According to r2SCAN+D3(BJ), SnTe₂ (space group R3̄m, No. 166) has a DOS within ~0.2 eV of E_F of 0.326 states/eV per atom.

At the r2SCAN level, LaCsSe2 (space group R-3m) shows a bulk elastic modulus of 34 GPa.

According to r2SCAN, TiBaAs₂ (space group P6₃/mmc, No. 194) has a DOS within ~0.2 eV of E_F of 0.237 states/eV per atom.

According to SevenNet-l3i5 (machine-learned potential), Ga₇P₅Sb₂ (space group R3m, No. 160) ((101̄0) biaxial strain, ε = -1.5%) has an E(ε) − E(0) of 3.836 meV atom⁻¹ and an average in-plane normal stress (+ tensile, − compressive) of -1.788 GPa.

According to PET-MAD-S 1.6 (machine-learned potential), Zn₄PbS₃Se₂ (space group I4̄m2, No. 119) has an atomic volume of 23 A^3/atom.

According to PBEsol+D4, C₂H₂N₂O (space group Pnma, No. 62) (at a pressure of 1 GPa) has a theoretical bandgap energy of 3.6 eV.

According to MACE-MPA-0 (machine-learned potential), ordered Cd₀.₆Hg₀.₄Se₀.₄Te₀.₆ (space group Cm, No. 8) ((001) biaxial strain, ε = +1.6%) has an atomic volume of 35 A^3/atom.

At the HSE06 level, HfPbS₃ (space group R3c, No. 161) ((0001) biaxial strain, ε = -1.6%) shows a theoretical E_g (direct) of 1.983 eV, a reciprocal of the direction-averaged inverse hole effective mass of 0.618 m₀, an E(ε) − E(0) of 5.717 meV atom⁻¹ and an average in-plane normal stress (+ tensile, − compressive) of -2.354 GPa.

At the GFN1-xTB (tight binding) level, ordered Hf₀.₁₂₅Ti₀.₈₇₅S (space group P6̄m2, No. 187) shows a DOS within ~0.4 eV of E_F of 2.698 states/eV per atom.

According to r2SCAN, Cu2SO3 (space group P21/c) (-0.8% biaxial strain in the (010) plane) has an electron effective mass of 1.89 m₀.

At the r2SCAN level, Mn₇Si (space group Fm3̄m, No. 225) shows a net magnetic moment μ of 3.1 Bohr magnetons per atom.

According to r2SCAN-L, Al₂Fe₂Y (space group I4/mmm, No. 139) (ferromagnetic (110) planes stacked antiferromagnetically) has a theoretical bandgap energy of 0.0 eV.

At the r2SCAN level, YO₂ (space group I4₁/amd, No. 141) shows a density of 3.801 g cm⁻³, an average nearest-neighbor distance of 2.223 Å, a unit-cell edge length a of 4.284 Å, a lattice parameter c of 11.51 Å and a shortest distance between yttrium and a neighbouring atom of 2.223 Å.

At the B3PW91 level, NiPt3O8 (space group P-3m1) (+2.25% biaxial strain in the (0001) plane) shows a theoretical E_g (direct) of 2.309 eV.

At the PBEsol level, Fe₃Si₂ (space group R3̄m, No. 166) ((0001) biaxial strain, ε = -0.75%) shows a DOS within ~0.2 eV of E_F of 0.721 states/eV per atom, a spin polarization near the Fermi level of -51.30 %, a maximum atom-resolved spin moment of 1.572 Bohr magnetons and an average in-plane normal stress (+ tensile, − compressive) of -3.824 GPa.

At the PBEsol level, AlCuTa (space group Imma, No. 74) shows an atomic volume of 14 A^3/atom.

According to SevenNet-l3i5 (machine-learned potential), Ni₂RuTi₂Si₅ (space group P4/mmm, No. 123) (remark: doubtful: it relaxed to a cell whose proportions differ from the given one's by over 8%) has an atomic volume of 13 A^3/atom.

At the PBEsol level, FeSi (space group P6₃/mmc, No. 194) (initial structure: wurtzite) shows a DOS within ~0.2 eV of E_F of 1.112 states/eV per atom, an average Fermi velocity of 2.718 10⁵ m/s, a spin polarization near the Fermi level of -51.13 %, a maximum atom-resolved spin moment of 1.387 Bohr magnetons and a relative energy E_rel (reference: P213 structure) of 860.4 meV atom⁻¹.

At the PBEsol level, gamma-Si₃N₄ ((111) biaxial strain, ε = +1.5%) shows a lowest photon energy hν with α ≥ 10 μm⁻¹ of 5.507 eV, an optical reflectance for 589 nm light of 16.97 %, a refractive index at 589 nm of 2.401, a 589 nm extinction coefficient of 0.000, a refractive index at 193 nm of 3.198 and a 193 nm extinction coefficient of 0.480. When unstrained Si3N4 (amorphous, noncrystalline) is measured, the refractive index is 2.022 (at 619.9 nm).

According to HSE06, NaLiSnTeO6 (space group R3) has a formation enthalpy of -1.6 eV atom⁻¹.

According to HSE06, Y₄P₃Bi (space group Pm3̄m, No. 221) (at a pressure of 2 GPa) has a theoretical bandgap energy of 0.0 eV.

At the PET-OMat-S (machine-learned potential) level, Al₃PtTi₂ (space group Cmmm, No. 65) shows a formation enthalpy of -0.7 eV atom⁻¹.

At the r2SCAN level, CaNa₂Ge (space group Fm3̄m, No. 225) shows a formation enthalpy of -0.2 eV atom⁻¹.

At the r2SCAN level, BeCu2SnSe4 (space group Aem2) shows a formation enthalpy of -0.4 eV atom⁻¹.

According to PBEsol, ordered Ge₁.₅SnSi₀.₅N₄ (space group Pm, No. 6) has an atomic volume of 13 A^3/atom.

According to HSE06, SnCuNi₂ (space group Fm3̄m, No. 225) ((111) biaxial strain, ε = -2%) has a theoretical bandgap energy of 0.0 eV.

At the HSE06 level, Au7Al3 (space group C2/m) shows a theoretical bandgap energy of 0.0 eV.

At the evGW@r2SCAN level, MoSr₃O₆ (space group C2/m, No. 12) (at a pressure of 10 GPa) shows a theoretical bandgap energy of 4.6 eV.

According to RPA@r2SCAN, Ir₇Ta (space group Fm3̄m, No. 225) has a formation enthalpy of -0.3 eV atom⁻¹.

According to HSE06, Zr3TiNb2Ge4 (space group Amm2) (+4.5% shear strain between [001] and [010]) has a theoretical bandgap energy of 0.0 eV.

At the PBEsol level, ordered Mg₀.₅Hg₀.₂₅Zn₀.₂₅S (space group Cm, No. 8) shows a reciprocal of the direction-averaged inverse hole effective mass of 0.364 m₀.

At the rVV10 level, Si2H2Cl4 (space group P21/c) (remark: doubtful) shows an electron effective mass of 1.77 m₀.